Simulation summary

According to PBE, LiGaGe (space group P63mc) (-2% biaxial strain in the (0001) plane) (remark: doubtful) has a density of electronic states g(E) within roughly 0.2 eV on either side of the Fermi level of 0.059 states/eV per atom.

At the AM05 level, Co2PtNi5 (space group P4/mmm) shows a volume per atom of 11 Å^3/atom.

At the WC level, orthorhombic Hf3NbO8 (space group Amm2) (under biaxial strain of +0.75% in the (001) plane) (remark: doubtful) shows a density of electronic states g(E) within roughly 0.4 eV on either side of the Fermi level of 0.311 states/eV per atom.

According to Stillinger-Weber (force field), Zn4S3Te (space group Cm) has a volume per atom of 22 Å^3/atom.

At the HSEsol level, alpha-germanium(II) sulfide shows a theoretical band gap Eg of 1.9 eV. Experimentally, it has a band gap of 1.77 eV (298 K).

At the PBEsol level, scheelite-type hafnium germanate (at 5 GPa) (remark: doubtful) shows a directional harmonic mean hole mass ⟨1/mh*⟩⁻¹ of 3.852 m_e.

At the PBE level, orthorhombic LaAu2 (space group Imma) shows a density of electronic states g(E) within roughly 0.4 eV on either side of the Fermi level of 0.705 states/eV per atom.

At the LDA level, tetragonal La2GaAlO6 (space group P4/mmm) shows a unit-cell parameter a of 3.789 Å, a length of lattice vector c of 7.578 Å, a density ρ of 7.183 g/cm³ and a ⟨dNN⟩ of 2.033 Å.

According to PBE, tetragonal Ta2FeC2 (space group P4/mbm) has an enthalpy of formation of -0.1 eV/atom.

According to MS2, rhombohedral ZrHfCN (space group R3m) (remark: doubtful: it includes the strain energy of another functional's geometry) has an enthalpy of formation of -1.5 eV/atom.

At the RPBE level, monoclinic ordered Ge0.25Si0.75O2 (space group C2) (-1.5% strain along [010], no Poisson relaxation) shows a me* of 0.66 m_e.

At the PBEsol level, orthorhombic MnNi2Zn (space group Pmmm) (sheared by +3% between the [010] and [100] axes) shows a density of electronic states g(E) within roughly 0.2 eV on either side of the Fermi level of 0.418 states/eV per atom, an average Fermi velocity of 4.699 10⁵ m/s, a spin polarization near the Fermi level of 6.34 %, a maximum site-projected spin moment of 3.556 Bohr magnetons, a strain energy of 4.287 meV per atom and a shearing stress of 3.930 GPa.

At the MACE-MPA-0 (machine-learned potential) level, Zr2PtZn (space group P4mm) shows an enthalpy of formation of -0.5 eV/atom.

At the SCAN level, rhombohedral PbCdS2 (space group R3m) (at 6 GPa) shows a directional harmonic mean hole mass ⟨1/mh*⟩⁻¹ of 0.689 m_e.

According to PBE, monoclinic InGa3Al2Sb6 (space group Cm) has a directional harmonic mean hole mass ⟨1/mh*⟩⁻¹ of 0.073 m_e.

At the MACE-MPA-0 (machine-learned potential) level, trigonal Ti3VAl2C2 (space group P3m1) (under biaxial strain of +2% in the (0001) plane) shows a strain energy of 10.41 meV per atom and an average in-plane stress (σxx + σyy)/2 (tensile > 0) of 5.984 GPa.

According to PBE, LiSr3IrO6 (space group R-3c) (+1% biaxial strain in the (0001) plane) has a density of electronic states g(E) within roughly 0.4 eV on either side of the Fermi level of 0.360 states/eV per atom, a spin polarization near the Fermi level of -63.13 % and a maximum site-projected spin moment of 0.827 Bohr magnetons.

At the PBE level, La2S2Te (space group P-3m1) (on the lattice of Nd2S2Te) shows a directional harmonic mean hole mass ⟨1/mh*⟩⁻¹ of 0.491 m_e.

According to rev-vdW-DF2, Sc2Ge3S6 (space group R3m) has a volume per atom of 21 Å^3/atom.

At the revPBE+D3(BJ) level, orthorhombic Li2PNO2 (space group Cmc21) (under biaxial strain of +2% in the (010) plane) shows a strain energy of 4.792 meV per atom and an average in-plane stress (σxx + σyy)/2 (tensile > 0) of 3.981 GPa.

According to MACE-MPA-0 (machine-learned potential), AuBr (space group P63mc) (remark: doubtful: it includes the strain energy of another functional's geometry) has a ΔE relative to I41/amd of 234.0 meV per atom.

According to r2SCAN, rhombohedral CuNbO3 (space group R-3c) has an enthalpy of formation of -2.2 eV/atom.

At the HSE06@PBE level, trigonal In2Ga3YN6 (space group P3m1) (ε_biax = +1.5% in the (0001) plane, all other strains zero) shows a theoretical minimum direct band gap of 1.478 eV.

According to PBE, cubic potassium hexachlorotellurate(IV) has a me* of 0.53 m_e.

According to PBEsol, tetragonal hafnium orthosilicate (HfSiO4) (space group P-4m2) has an enthalpy of formation of -2.8 eV/atom. Experimentally, HfSiO4 (hafnon (zircon structure), I41/amd) has a formation enthalpy of -3.5422 eV/atom (298 K, drop solution calorimetry).

According to Stillinger-Weber (force field), hexagonal gallium(III) nitride (under biaxial strain of -1% in the (0001) plane) has a strain energy of 2.964 meV per atom and an average in-plane stress (σxx + σyy)/2 (tensile > 0) of -4.169 GPa.

At the r2SCAN level, orthorhombic ordered Ta0.75Nb0.25C (space group Cmmm) shows an enthalpy of formation of -0.7 eV/atom.

At the PBEsol level, orthorhombic LaGdCuO4 (space group Cmmm) shows a total magnetic moment per atom of 1.0 μB per atom.

According to revPBE, HfTiN2 (space group P4/mmm) (+2% biaxial strain in the (001) plane, other dimensions held) has a theoretical band gap Eg of 0.0 eV.

According to PBEsol, monoclinic MgPbGe2N4 (space group Cm) has a density ρ of 6.505 g/cm³, a ⟨dNN⟩ of 1.926 Å, a unit-cell parameter a of 9.134 Å, a b-axis length of 5.604 Å, a length of lattice vector c of 5.197 Å and a lattice angle β of the conventional cell of 123.8 degrees.

At the MACE-MPA-0 (machine-learned potential) level, tetragonal GdLiAl3 (space group I4mm) shows a Voigt–Reuss–Hill shear modulus of 36.48 GPa, a Hill-averaged Young's modulus of 91.72 GPa, a second-order elastic constant C11 of 101.8 GPa, a second-order elastic constant C12 of 49.70 GPa, a second-order elastic constant C13 of 45.24 GPa and a second-order elastic constant C33 of 85.56 GPa.

At the PBEsol level, orthorhombic vanadium(II) selenide (VSe) (space group Cmcm) shows a unit-cell parameter a of 3.775 Å, a b-axis length of 5.939 Å, a length of lattice vector c of 5.942 Å, a density ρ of 6.478 g/cm³ and a ⟨dNN⟩ of 2.549 Å.